Calculated properties

Crystal  Space group  Case  Theory  Remark  Result  experiment
Sc$_2$AsO  R$\bar{3}$m, rhombohedral  -  MACE-MPA-0 (machine-learned potential)  -  lowest optical phonon at the zone centre (negative if imaginary) 93.96 cm⁻¹  -
TiNbMo2O6  R3  -  DFT-PBEsol  doubtful  lowest optical phonon at the zone centre (negative if imaginary) 87.76 cm⁻¹  -
MgPt2In  P4/mmm  -  DFT-PBEsol  -  lowest optical phonon at the zone centre (negative if imaginary) 91.96 cm⁻¹  -
Ti$_3$V$_3$C$_4$Si$_2$  P3m1, trigonal  -  PET-OMAD-S (machine-learned potential)  -  lowest optical phonon at the zone centre (negative if imaginary) 97.28 cm⁻¹  -
SrHe$_2$TiF$_6$  Fm$\bar{3}$m, cubic  -  SevenNet-l3i5 (machine-learned potential)  -  lowest optical phonon at the zone centre (negative if imaginary) -171.1 cm⁻¹  -
Ba3AsCl3  Pm-3m  -  PET-OMAD-S (machine-learned potential)  -  lowest optical phonon at the zone centre (negative if imaginary) 33.98 cm⁻¹  -
Mg$_2$SSe  R$\bar{3}$m, rhombohedral  -  DFT-PBEsol  -  lowest optical phonon at the zone centre (negative if imaginary) 136.1 cm⁻¹; mean lattice thermal conductivity at 300 K 5.522 W/(m K); lattice thermal conductivity along the c axis at 300 K 5.763 W/(m K); mean lattice thermal conductivity at 300 K with a single isotope of each element 5.685 W/(m K)  -
Cd$_8$S$_3$SeTe$_4$  P3m1, trigonal  -  PET-OMat-S (machine-learned potential)  -  lowest optical phonon at the zone centre (negative if imaginary) 15.29 cm⁻¹; mean lattice thermal conductivity at 300 K 2.889 W/(m K); lattice thermal conductivity across the c axis at 300 K 2.989 W/(m K); lattice thermal conductivity along the c axis at 300 K 2.688 W/(m K); mean lattice thermal conductivity at 300 K with a single isotope of each element 2.918 W/(m K)  -
CaScSe$_2$  P4/mmm, tetragonal  -  DFT (LDA)  -  lowest optical phonon at the zone centre (negative if imaginary) 89.73 cm⁻¹  -
FeSi2  Fm-3m  +1% biaxial strain in the (111) plane  DFT (LDA)  -  lowest optical phonon at the zone centre (negative if imaginary) 308.2 cm⁻¹  -
SrIr$_3$B$_2$  P6/mmm, hexagonal  -  DFT (LDA)  -  lowest optical phonon at the zone centre (negative if imaginary) 90.99 cm⁻¹  -
MnSnS$_4$  P2/m, monoclinic  +1.5% shear strain between [010] and [001]  rVV10  -  lowest optical phonon at the zone centre (negative if imaginary) 94.35 cm⁻¹  -
B1 YN  -  +0.5% biaxial strain in the (001) plane  DFT-r2SCAN  -  lowest optical phonon at the zone centre (negative if imaginary) 181.8 cm⁻¹  -
SnGe$_6$Si  I$\bar{4}$, tetragonal  +3% biaxial strain in the (001) plane  GFN1-xTB (tight binding)  -  lowest optical phonon at the zone centre (negative if imaginary) 61.74 cm⁻¹  -
ScInS$_3$  P2$_1$/m, monoclinic  +0.75% uniaxial strain along [010]  HSE06+D3  -  lowest optical phonon at the zone centre (negative if imaginary) 29.43 cm⁻¹  -
Sn5GeSi3C3  Cm  +2% biaxial strain in the (010) plane, other dimensions held  DFT-r2SCAN  -  lowest optical phonon at the zone centre (negative if imaginary) 76.09 cm⁻¹  -
BeHgMgTe3  Imm2  -  DFT-HSE06  -  lowest optical phonon at the zone centre (negative if imaginary) 30.72 cm⁻¹  -
Nb$_3$W$_5$  Im$\bar{3}$m, cubic  -  DFT-HSE06  -  lowest optical phonon at the zone centre (negative if imaginary) 147.5 cm⁻¹  -
Ti$_4$AlGeN$_2$  P$\bar{6}$m2, hexagonal  -  DFT-PBEsol  -  lowest optical phonon at the zone centre (negative if imaginary) 108.6 cm⁻¹; resistivity from phonons at 300 K (in the basal plane) 15.57 μΩ cm; resistivity from phonons at 300 K (along c) 40.23 μΩ cm; electron-phonon coupling constant λ 0.283; electrons' mean free path at 300 K 7.471 nm  -
3C-SiC  F-43m  +1.5% shear strain between [110] and [001]  r2SCAN+D4  -  lowest optical phonon at the zone centre (negative if imaginary) 793.3 cm⁻¹; mean electronic relative permittivity 6.507; long-wavelength refractive index (mean over directions) 2.551  unstrained SiC (3C, F-43m): electronic permittivity = 6.5; unstrained SiC (cubic, F-43m): refractive index = 2.65 (at 589 nm)
Fe$_2$NiGa  F$\bar{4}$3m, cubic  on the lattice of Fe2NiSi  DFT-r2SCAN  -  lowest optical phonon at the zone centre (negative if imaginary) 238.1 cm⁻¹  -
Fe$_2$Ni$_3$Cu  P4/mmm, tetragonal  -  DFT-r2SCAN  -  lowest optical phonon at the zone centre (negative if imaginary) 105.0 cm⁻¹  -
GeTe2  P-3m1  on the lattice of PtTe2  DFT-r2SCAN  -  lowest optical phonon at the zone centre (negative if imaginary) 114.1 cm⁻¹  -
anatase (TiO$_2$)  -  +1.5% uniaxial strain along [100], other dimensions held  DFT-r2SCAN  -  lowest optical phonon at the zone centre (negative if imaginary) 105.0 cm⁻¹; mean electronic relative permittivity 6.032; long-wavelength refractive index (mean over directions) 2.456  unstrained TiO2 (anatase, I41/amd): electronic permittivity = 6.25 (at 600 nm), refractive index = 2.524 (at 589 nm, mean of principal indices)